compound & space group & system & functional & remark & result & experimental value \\
\hline
CuInW$_2$O$_8$ & #3 & uniaxial [001] strain of +1% & PBEsol & doubtful & electron effective mass m* 2.02 m₀ & - \\
Ca$_3$SiSe & #156 & - & HSEsol & - & calculated band gap 1.42 eV & - \\
ZnTeO4 & F-43m & - & PBEsol & doubtful & calculated direct band gap 1.708 eV & - \\
Fe$_2$PtNi & #65 & - & PET-OMat-S (machine-learned potential) & without LO-TO splitting & highest-frequency Γ mode without LO–TO splitting 270 1/cm & - \\
SiGe & #186 & - & GFN1-xTB (tight binding) & - & lowest zone-centre optic mode frequency (negative when imaginary) 46.17 1/cm & - \\
Ca$_2$STe & #187 & - & LDA & - & density ρ 3.101 g/cm³; mean distance to the closest neighbouring atom 2.900 angstrom; lattice parameter along the a axis 5.023 angstrom; c-axis lattice parameter 5.877 angstrom; average nearest-neighbor distance at the 4-coordinate Ca site 2.910 angstrom & - \\
Sn4SeSTe2 & #10 & - & PBE & doubtful: it includes the strain energy of another functional's geometry & formation enthalpy -0.33 eV per atom & - \\
AgVSe$_2$ & #166 & - & PBEsol & not the ground state & cell volume per atom 18.9 Å3/atom & - \\
RbNi$_2$F$_5$ & #74 & - & PBE+U & - & maximum spin magnetic moment on a single atom 1.850 Bohr magnetons & - \\
HfZr$_4$S$_5$Se$_5$ & #156 & - & PBE+D3(BJ) & - & density ρ 5.303 g/cm³; mean distance to the closest neighbouring atom 2.601 angstrom; lattice parameter along the a axis 3.677 angstrom; c-axis lattice parameter 29.38 angstrom; average nearest-neighbor distance at the 6-coordinate Zr site 2.604 angstrom & - \\
HfZr$_3$ & #194 & +1.6% (0001) biaxial strain & PET-OMAD-S (machine-learned potential) & - & strain energy E$_s$ 5.314 meV per atom; mean in-plane stress (negative in compression) 2.405 GPa & - \\
MgZnO$_2$ & #115 & - & LDA & - & lowest zone-centre optic mode frequency (negative when imaginary) 183.8 1/cm & - \\
ZrMoN2 & P-3m1 & +1.5% biaxial strain in the (0001) plane, other dimensions held & PBE & doubtful & N(E) within ~0.2 eV of E$_F$ 0.370 states/eV per atom & - \\
Nb$_2$WMo & #10 & -1.2% (100) biaxial strain & r2SCAN & - & N(E) within ~0.2 eV of E$_F$ 0.609 states/eV per atom; average band velocity magnitude at E$_F$ 6.522 10⁵ m/s; strain energy E$_s$ 3.783 meV per atom; mean in-plane stress (negative in compression) -2.785 GPa & - \\
EuAgSbS$_3$ & #14 & - & PBE+U & - & formation enthalpy -1.09 eV per atom & - \\
MgCdTe$_2$ & #156 & - & PET-OMAD-S (machine-learned potential) & - & elastic stiffness coefficient c$_{44}$ 10.31 GPa & - \\
aluminium sulfide & #9 & - & PBE & - & average nearest-neighbor distance at the 4-coordinate Al site 2.284 angstrom & - \\
Ba$_2$HfZrO$_6$ & #225 & - & PBEsol & - & formation enthalpy -3.44 eV per atom & - \\
Sc3V3Bi2 & Amm2 & at 1 GPa & PBE & doubtful & longest center-to-vertex distance in the Sc coordination polyhedron 3.223 angstrom; ΔV/V$_0$ -1.287 % & - \\
Al2RuFeO6 & C2/m & - & r2SCAN & - & density ρ 4.197 g/cm³; mean distance to the closest neighbouring atom 1.876 angstrom; lattice parameter along the a axis 6.180 angstrom; lattice parameter b 5.049 angstrom; c-axis lattice parameter 7.795 angstrom; angle β between the conventional lattice vectors a and c 93.36 degrees & - \\
L12 MnPd$_3$ & - & - & PBEsol & - & elastic stiffness coefficient c$_{12}$ 152.2 GPa; elastic stiffness coefficient c$_{44}$ 102.0 GPa; maximum spin magnetic moment on a single atom 3.848 Bohr magnetons; polycrystalline Poisson's ratio ν (Hill average) 0.325; polycrystalline longitudinal elastic wave velocity v$_l$ 5.042 km s⁻¹; S-wave velocity of the polycrystalline material 2.569 km s⁻¹ & MnPd3 (phase not stated): ordered moment = 4 μB (for Mn, neutron diffraction) \\
B20 cobalt monosilicide & - & - & PBEsol & - & density ρ 6.848 g/cm³; mean distance to the closest neighbouring atom 2.297 angstrom; lattice parameter along the a axis 4.386 angstrom; average nearest-neighbor distance at the 7-coordinate Co site 2.350 angstrom & density = 6.5 g/cm³ (B20), a = 4.444 Å (B20) \\
BaSn$_3$O$_4$ & - & 2D sheet, keeping the PbSn$_3$O$_4$ lattice & SCAN & doubtful & ionization potential (IP) 3.09 eV & - \\
W$_4$Mo$_3$ & #69 & -0.5% (001) biaxial strain & PBEsol & - & calculated band gap 0.00 eV & - \\